DFT results

r2SCAN ΔSCF on r2SCAN+rVV10 geometries run on amorphous Si3N4 surface with 4.3 NH2 and 4.3 NH groups per nm², C atom (in C6MoO6; bonded to O and Mo; 4.0 Å above the adsorbate-free surface's top heavy atom) of reacted Mo(CO)6 (turned into C6H2MoNO6 (with NH2 from the slab, on Si)), coverage 0.86 per nm² (remark: not checked against measurements; one small patch, and a learned potential made the glass; the surface is metastable, as it has a lower form; other products may be lower) finished: core-level C 1s binding-energy shift (relative to C bonded to O and Mo in gaseous hexacarbonylmolybdenum) = -2.99 eV, initial-state part of the C 1s shift (relative to C bonded to O and Mo in gaseous hexacarbonylmolybdenum) = -1.98 eV, final-state (screening) part of the C 1s shift (relative to C bonded to O and Mo in gaseous hexacarbonylmolybdenum) = -1.01 eV
r2SCAN ΔSCF on r2SCAN+rVV10 geometries run on a-HfO2 (6.7 OH/nm²), C atom (bonded to H and 2 C; one of 3 alike) of intact adsorbed pyridine, coverage 0.84 per nm² (remark: not checked against measurements; one small patch, and a learned potential made the glass) finished: core-level C 1s binding-energy shift (relative to C bonded to H and 2 C in gaseous pyridine, 1.39 and 1.39 Å from its heavy neighbours) = -0.73 eV, initial-state part of the C 1s shift (relative to C bonded to H and 2 C in gaseous pyridine, 1.39 and 1.39 Å from its heavy neighbours) = 0.50 eV, final-state (screening) part of the C 1s shift (relative to C bonded to H and 2 C in gaseous pyridine, 1.39 and 1.39 Å from its heavy neighbours) = -1.23 eV
PBEsol ΔSCF on r2SCAN+rVV10 geometries run on amorphous SiO2 with 4.1 OH per nm², C atom (in C3H8ClOSi; bonded to 2 H, C and Si) of the adsorbed product of the step O-Si(nPr)Cl2* + H2O → O-Si(nPr)Cl(OH)* + HCl (earlier: Si(nPr)Cl3 binds at O-H and loses Cl as HCl), coverage 0.69 per nm² (remark: not checked against measurements; one small patch, and a learned potential made the glass; the surface is metastable, as it has a lower form; the product may have lower forms) finished: core-level C 1s binding-energy shift (relative to C bonded to 2 H, C and Si in gaseous Si(nPr)Cl3) = -0.64 eV
r2SCAN ΔSCF on r2SCAN+rVV10 geometries run on bare Ir(111), C atom (in C5H5; bonded to H and 2 C, and to Ir of the surface; C-C 1.43 to 1.49 Å, C-surface Ir 2.18 Å; one of 4 alike) of the adsorbed product of the step RuCp2 → Ru(C5H5)* + C5H5*, coverage 0.98 per nm² (remark: not checked against measurements; the product may have lower forms) finished: C 1s CLS (reference: C bonded to H, 2 C and Ru in RuCp2 gas, adsorbate-free surface WF added) = -0.21 eV, initial-state part of the C 1s shift (relative to C bonded to H, 2 C and Ru in gaseous RuCp2, after adding the adsorbate-free surface's work function) = 2.23 eV, final-state (screening) part of the C 1s shift (relative to C bonded to H, 2 C and Ru in gaseous RuCp2, after adding the adsorbate-free surface's work function) = -2.44 eV
HSE06 ΔSCF on r2SCAN+rVV10 geometries run on a-Al2O3 (7.2 OH/nm²), C atom (bonded to 3 H and N; C-N 1.48 Å; one of 7 alike) of intact adsorbed Mo(NMe2)4, coverage 0.90 per nm² (remark: not checked against measurements; one small patch, and a learned potential made the glass; the surface is metastable, as it has a lower form; at best metastable, as a reacted form is lower) finished: core-level C 1s binding-energy shift (relative to C bonded to 3 H and N in gaseous Mo(NMe2)4) = 0.14 eV
r2SCAN ΔSCF on r2SCAN+rVV10 geometries run on bare RuAl(110), C atom (bonded to H, C and N, and to Ru of the surface) of intact adsorbed pyridine, coverage 1.00 per nm² (remark: not checked against measurements) finished: core-level C 1s binding-energy shift (relative to C bonded to H, N and C in gaseous pyridine, after adding the adsorbate-free surface's work function) = -1.67 eV, initial-state part of the C 1s shift (relative to C bonded to H, N and C in gaseous pyridine, after adding the adsorbate-free surface's work function) = 1.38 eV, final-state (screening) part of the C 1s shift (relative to C bonded to H, N and C in gaseous pyridine, after adding the adsorbate-free surface's work function) = -3.05 eV
r2SCAN ΔSCF on r2SCAN+rVV10 geometries run on clean TiN(100) slab, C atom (bonded to 2 O and C, and to N of the surface) of intact adsorbed tBuCOOH, coverage 0.86 per nm² (remark: not checked against measurements; at best metastable, as a reacted form is lower; the hole is probably overscreened in this small cell) finished: core-level C 1s binding-energy shift (relative to C bonded to 2 O and C in gaseous tBuCOOH, after adding the adsorbate-free surface's work function) = -3.29 eV, final-state (screening) part of the C 1s shift (relative to C bonded to 2 O and C in gaseous tBuCOOH, after adding the adsorbate-free surface's work function) = -3.09 eV
r2SCAN ΔSCF on r2SCAN+rVV10 geometries run on p(2×1)-O/Mo(110) (0.5 ML, threefold hollow), C atom (in C2H5O; bonded to 2 H, O and C) of reacted SiMe3(OEt) (split into C3H9Si (on O) and C2H5O (on Mo)), coverage 0.89 per nm² (remark: not checked against measurements; other products may be lower) finished: core-level C 1s binding-energy shift (relative to C bonded to 2 H, O and C in gaseous SiMe3(OEt), after adding the adsorbate-free surface's work function) = -0.72 eV, initial-state part of the C 1s shift (relative to C bonded to 2 H, O and C in gaseous SiMe3(OEt), after adding the adsorbate-free surface's work function) = 1.52 eV, final-state (screening) part of the C 1s shift (relative to C bonded to 2 H, O and C in gaseous SiMe3(OEt), after adding the adsorbate-free surface's work function) = -2.24 eV
r2SCAN ΔSCF on r2SCAN+rVV10 geometries run on chlorine-terminated silicon (111) with one chlorine atom on each outermost silicon atom, C atom (in CH3; bonded to 3 H, and to Si of the surface) of reacted AlMe3 (split into C2H6AlCl (with Cl from the slab, with no bond to the surface) and CH3 (on Si)), coverage 0.87 per nm² (remark: not checked against measurements; other products may be lower) finished: C 1s XPS chemical shift vs. gas-phase Al(CH3)3 (its C bonded to 3 H and Al) = -0.23 eV, initial-state contribution to the C 1s core-level shift relative to C bonded to 3 H and Al in gas-phase AlMe3 = 1.91 eV, final-state (screening) part of the C 1s shift (relative to C bonded to 3 H and Al in gaseous AlMe3) = -2.14 eV
PBEsol ΔSCF on r2SCAN+rVV10 geometries run on bare C54-TiSi2(001), C atom (bonded to 2 F and C, and to Si of the surface) of intact adsorbed hexafluorobutadiene, coverage 0.64 per nm² (remark: not checked against measurements; the thin slab distorts; the surface is metastable, as it has a lower form; at best metastable, as a reacted form is lower) finished: vacuum-referenced C 1s binding-energy shift (work function of the adsorbate-free surface added) vs. gas-phase C4F6 (C bonded to 2 F and C) = -3.89 eV
PBEsol ΔSCF on r2SCAN+rVV10 geometries run on bare (110)-oriented tungsten surface, C atom (in C4F3; bonded to F and C, and to 3 W of the surface) of reacted hexafluorobutadiene (split into 3 × F (on W) and C4F3 (on W)), coverage 0.88 per nm² (remark: not checked against measurements; other products may be lower) finished: vacuum-referenced C 1s binding-energy shift (work function of the adsorbate-free surface added) vs. gas-phase C4F6 (C bonded to 2 F and C) = -5.17 eV
RPBE ΔSCF on r2SCAN+rVV10 geometries run on bare (0001)-oriented ruthenium surface, C atom (in CH3; bonded to 3 H, and to 3 Ru of the surface; one of 2 alike) of reacted GaMe3 (split into CH3Ga (on Ru) and 2 × CH3 (on Ru)), coverage 0.99 per nm² (remark: not checked against measurements; other products may be lower) finished: work-function-corrected C 1s BE shift (adsorbate-free surface Φ added) relative to C coordinated to 3 H and one Ga in trimethylgallium (TMG) vapor = -0.47 eV
r2SCAN ΔSCF on r2SCAN+rVV10 geometries run on pristine CoSi2(111) terminated by a complete Si–Co–Si triple layer, C atom (in C4H10Ga; bonded to 2 H, C and Ga; one of 2 alike) of reacted GaEt3 (split into C4H10Ga (on Co and Si) and C2H5 (on Si)), coverage 0.91 per nm² (remark: not checked against measurements; other products may be lower) finished: core-level C 1s binding-energy shift (relative to C bonded to 2 H, C and Ga in gaseous GaEt3, after adding the adsorbate-free surface's work function) = -1.32 eV, initial-state part of the C 1s shift (relative to C bonded to 2 H, C and Ga in gaseous GaEt3, after adding the adsorbate-free surface's work function) = 0.81 eV, final-state (screening) part of the C 1s shift (relative to C bonded to 2 H, C and Ga in gaseous GaEt3, after adding the adsorbate-free surface's work function) = -2.13 eV
r2SCAN ΔSCF on HSE06 geometries run on 4H-SiC/SiO2 heterostructure formed on the polar faces (model no. 4), C atom (bonded to 3 Si at 1.76 to 1.77 Å; 3.2 Å from the defect's centre; 1.5 Å into the 4H-SiC from the interface at the Si face (0001) of 4H-SiC) at a regular C-C bond with added H (charge -1; 0.5 Å into the 4H-SiC from the interface at the Si face (0001) of 4H-SiC) in a stack (remark: atoms' shifts narrowly missed their lab check; one small model of the interface; the named bond stays whole, and another breaks) finished: EB(C 1s, with defect) − EB(C 1s, same atom without defect) = -3.10 eV
r2SCAN ΔSCF on r2SCAN+rVV10 geometries run on clean NiSi(010) surface (indexed in Pnma with b as the shortest axis), C atom (in C6H18N3Si; bonded to 3 H and N; one of 6 alike) of reacted SiH(NMe2)3 (split into C6H18N3Si (on Si) and H (on Ni)), coverage 0.89 per nm² (remark: not checked against measurements; the thin slab distorts; the surface is metastable, as it has a lower form; other products may be lower; the hole is probably overscreened in this small cell) finished: C 1s core-level shift relative to C bonded to 3 H and N in gas-phase SiH(NMe2)3, with the work function of the adsorbate-free surface added = -0.39 eV, final-state (screening) part of the C 1s shift (relative to C bonded to 3 H and N in gaseous SiH(NMe2)3, after adding the adsorbate-free surface's work function) = -2.12 eV
HSE06 ΔSCF on r2SCAN+rVV10 geometries run on clean surface of InGaZnO4 in the amorphous phase, C atom (bonded to 2 O and C) of intact adsorbed acetic acid, coverage 0.86 per nm² (remark: not checked against measurements; one small patch, and a learned potential made the glass; at best metastable, as a reacted form is lower; less sure, as electrons probably drifted into a level that the hole pulls down) finished: ΔEB(C 1s) relative to C coordinated by 2 O and one C in AcOH gas = -0.36 eV